First-principles data

| Compound | Symmetry | Theory | Shear modulus [GPa] | Young's modulus [GPa] | experimental value |
|---|---|---|---|---|---|
| Li2NbO3 (lithium niobium oxide) | Immm | r2SCAN | 101 | 247 | - |
| Ge3Mo2O9 | P-1 | r2SCAN+U | 106 | 272 | - |
| Lu2Al2C3 (lutetium aluminum carbide) | R-3m | r2SCAN | 125 | 294 | - |
| KB3CN2 | Amm2 | r2SCAN | 60 | 151 | - |
| Ni2PtIrO8 (nickel platinum iridium oxide) | Cmmm | r2SCAN+U | 78 | 206 | - |
| HfSiTe | P4/nmm | r2SCAN | 34 | 79 | - |
| Th7Ge2Si11 | Pm | r2SCAN | 46 | 122 | - |
| intermetallic YPd2Sn | Fm-3m | r2SCAN | 21 | 59 | - |
| TaGe (tantalum germanide) | P213 | r2SCAN | 99 | 253 | - |
| rock-salt ZrC | Fm-3m | LDA | 177 | 428 | shear modulus 164.5 GPa, Young's modulus 400 GPa (B1) |
| AlTaO4 | P42/n | r2SCAN | 44 | 116 | - |
| CsYS2 (cesium yttrium sulfide) | R-3m | r2SCAN+rVV10 | 29 | 72 | - |
| Hf4Os7Ge6 (hafnium osmium germanide) | Im-3m | r2SCAN | 136 | 341 | - |
| Ga2Al2GeSb2Te | C2 | r2SCAN+rVV10 | 33 | 82 | - |
| HfTa2Nb2W12Os2 | R-3m | r2SCAN | 141 | 364 | - |
| Li4Mg24Zn8Hf3O40 | P1 | r2SCAN | 93 | 232 | - |
| KNd12Co12Si12 (potassium neodymium cobalt silicide) | Cmmm | r2SCAN+rVV10 | 23 | 56 | - |
| Ba2NiNbO6 (barium nickel niobium oxide) | P63/mmc | r2SCAN+U | 82 | 208 | - |
| CdTa3S6 (cadmium tantalum sulfide) | P6322 | r2SCAN | 37 | 94 | - |
| Ba4Al6O12(O2) | Cmc21 | r2SCAN | 36 | 93 | - |
| KPbBiTeO6 | P1 | r2SCAN | 29 | 74 | - |
| Pt4In | P4/m | r2SCAN | 56 | 156 | - |
| La2SiO4Te | Pbcm | r2SCAN | 48 | 125 | - |
| Li12HgCd5S12 (lithium mercury cadmium sulfide) | P-42m | r2SCAN+rVV10 | 24 | 62 | - |
| CuCrP2S6 | P21/c | r2SCAN+rVV10 | 23 | 57 | - |
| GdBi31O16Se32 | P4mm | r2SCAN+rVV10 | 24 | 65 | - |
| BiBO3 | P21/c | r2SCAN | 23 | 56 | - |
| Y5ThO9 (yttrium thorium oxide) | C2/m | r2SCAN | 67 | 176 | - |
| intermetallic Co2Ni13 | P-1 | r2SCAN | 108 | 279 | - |
| Sr16Ge3As2Te7 | P1 | r2SCAN+rVV10 | 22 | 55 | - |
| HfZr2Au2N2 | R-3m | r2SCAN | 58 | 157 | - |
| BaZnSi (barium zinc silicide) | I41md | r2SCAN | 27.6 | 69.3 | - |